DFT results

LaI3 in Fm-3m by DFT (PBEsol) → atomic volume 32.6 Å³ per atom